DFT results

| crystal | symmetry | case | functional | formation energy per atom [eV atom⁻¹] |
|---|---|---|---|---|
| K₂Ta₃Se₉ | Cm | spin-restricted | DFT (r2SCAN) | -0.94 |
| NaU₂Cl₆ | P3̄ | - | r²SCAN+U | -2.06 |
| MnSnS₂ | Pmmn | - | DFT (r2SCAN) | -0.72 |
| Li₂FeCrO₄ | P2/m | - | r²SCAN+U | -2.17 |
| Th2ONTe2 | Immm | - | DFT (r2SCAN) | -2.28 |
| Mn₂Se₂O₇ | C2 | - | r²SCAN+U+rVV10 | -1.33 |
| Pb₃(PF₆)F₅ | Amm2 | - | r²SCAN+rVV10 | -2.73 |
| NaC₂N₃ | C2 | - | DFT (r2SCAN) | -0.21 |
| V3NiB3 | Cmcm | - | DFT (r2SCAN) | -0.74 |
| Ra₂BiO₃I | P2₁ | - | r²SCAN+rVV10 | -2.22 |
| MoCoB | Pnma | - | r²SCAN+rVV10 | -0.39 |
| CsAg₃S₂ | R3̄m | - | HSEsol | -0.47 |